When monoclinic TcO2 is calculated with r2SCAN, the 1D u_rms(Tc) at 0 K is 0.029 Å and the 1D u_rms(O) at 0 K is 0.052 Å. When Ca4OCl6 in P63mc is calculated with r2SCAN, the 1D u_rms(Ca) at 0 K is 0.056 Å, the 1D u_rms(O) at 0 K is 0.058 Å and the 1D u_rms(Cl) at 0 K is 0.060 Å. When YHf3N4 in P63/mmc is calculated with r2SCAN, the 1D u_rms(Y) at 0 K is 0.032 Å, the 1D u_rms(Hf) at 0 K is 0.027 Å and the 1D u_rms(N) at 0 K is 0.051 Å. We ran r2SCAN on WMo in Fd-3m and found that its 1D u_rms(W) at 0 K is 0.025 Å and its 1D u_rms(Mo) at 0 K is 0.030 Å. We ran r2SCAN+rVV10 on CH3NH3F in R3m and found that its 1D u_rms(C) at 0 K is 0.094 Å, its 1D u_rms(H) at 0 K is 0.151 Å, its 1D u_rms(N) at 0 K is 0.076 Å and its 1D u_rms(F) at 0 K is 0.081 Å. When Ca2CuAlO5 in Ima2 is calculated with r2SCAN, the 1D u_rms(Ca) at 0 K is 0.047 Å, the 1D u_rms(Cu) at 0 K is 0.036 Å, the 1D u_rms(Al) at 0 K is 0.043 Å and the 1D u_rms(O) at 0 K is 0.057 Å. We ran r2SCAN on Ba3Rh2O9 in R-3c and found that its 1D u_rms(Ba) at 0 K is 0.038 Å, its 1D u_rms(Rh) at 0 K is 0.033 Å and its 1D u_rms(O) at 0 K is 0.060 Å. When Co3Pt5 in Cmmm is calculated with r2SCAN, the 1D u_rms(Co) at 0 K is 0.042 Å and the 1D u_rms(Pt) at 0 K is 0.028 Å. We ran r2SCAN on KCo2Se2 in I4/mmm and found that its 1D u_rms(K) at 0 K is 0.066 Å, its 1D u_rms(Co) at 0 K is 0.047 Å and its 1D u_rms(Se) at 0 K is 0.043 Å. We ran r2SCAN on Hf6ON in R-3 and found that its 1D u_rms(Hf) at 0 K is 0.029 Å, its 1D u_rms(O) at 0 K is 0.052 Å and its 1D u_rms(N) at 0 K is 0.050 Å. When NaAl(AsO4)F in C2/c is calculated with r2SCAN, the 1D u_rms(Na) at 0 K is 0.066 Å, the 1D u_rms(Al) at 0 K is 0.043 Å, the 1D u_rms(As) at 0 K is 0.033 Å, the 1D u_rms(O) at 0 K is 0.056 Å and the 1D u_rms(F) at 0 K is 0.055 Å. We ran r2SCAN+rVV10 on V2P4S13 in P-1 and found that its 1D u_rms(V) at 0 K is 0.047 Å, its 1D u_rms(P) at 0 K is 0.050 Å and its 1D u_rms(S) at 0 K is 0.059 Å. When Ba3Mn2IrO9 in R-3m is calculated with r2SCAN+U, the 1D u_rms(Ba) at 0 K is 0.037 Å, the 1D u_rms(Mn) at 0 K is 0.035 Å, the 1D u_rms(Ir) at 0 K is 0.028 Å and the 1D u_rms(O) at 0 K is 0.057 Å. We ran r2SCAN on LiBeAs in P4/nmm and found that its 1D u_rms(Li) at 0 K is 0.100 Å, its 1D u_rms(Be) at 0 K is 0.071 Å and its 1D u_rms(As) at 0 K is 0.041 Å. When FePtSbO6 in P-31c is calculated with r2SCAN+U, the 1D u_rms(Fe) at 0 K is 0.039 Å, the 1D u_rms(Pt) at 0 K is 0.024 Å, the 1D u_rms(Sb) at 0 K is 0.028 Å and the 1D u_rms(O) at 0 K is 0.051 Å. We ran r2SCAN on MnPd7 in Fm-3m and found that its 1D u_rms(Mn) at 0 K is 0.045 Å and its 1D u_rms(Pd) at 0 K is 0.036 Å. We ran r2SCAN+rVV10 on PtGeO4 in C2/m and found that its 1D u_rms(Pt) at 0 K is 0.026 Å, its 1D u_rms(Ge) at 0 K is 0.035 Å and its 1D u_rms(O) at 0 K is 0.049 Å. We ran r2SCAN on CeRhAs in Pnma and found that its 1D u_rms(Ce) at 0 K is 0.037 Å, its 1D u_rms(Rh) at 0 K is 0.044 Å and its 1D u_rms(As) at 0 K is 0.043 Å. When Mg2ZnBi2 in Ibam is calculated with r2SCAN+rVV10, the 1D u_rms(Mg) at 0 K is 0.070 Å, the 1D u_rms(Zn) at 0 K is 0.053 Å and the 1D u_rms(Bi) at 0 K is 0.039 Å. When Hf3Cu4Ge2 in P-62m is calculated with r2SCAN, the 1D u_rms(Hf) at 0 K is 0.030 Å, the 1D u_rms(Cu) at 0 K is 0.042 Å and the 1D u_rms(Ge) at 0 K is 0.036 Å. When K6Na2MnW6O24·12H2O in R-3m is calculated with r2SCAN+U, the 1D u_rms(K) at 0 K is 0.064 Å, the 1D u_rms(Na) at 0 K is 0.069 Å, the 1D u_rms(Mn) at 0 K is 0.038 Å, the 1D u_rms(W) at 0 K is 0.033 Å, the 1D u_rms(O) at 0 K is 0.067 Å and the 1D u_rms(H) at 0 K is 0.144 Å. When CaZrGeO5 in P-1 is calculated with r2SCAN, the 1D u_rms(Ca) at 0 K is 0.053 Å, the 1D u_rms(Zr) at 0 K is 0.034 Å, the 1D u_rms(Ge) at 0 K is 0.035 Å and the 1D u_rms(O) at 0 K is 0.058 Å. When CuInGeS4 in I-4 is calculated with r2SCAN, the 1D u_rms(Cu) at 0 K is 0.054 Å, the 1D u_rms(In) at 0 K is 0.041 Å, the 1D u_rms(Ge) at 0 K is 0.042 Å and the 1D u_rms(S) at 0 K is 0.053 Å. When Sc2S3 in Pnma is calculated with r2SCAN, the 1D u_rms(Sc) at 0 K is 0.049 Å and the 1D u_rms(S) at 0 K is 0.053 Å.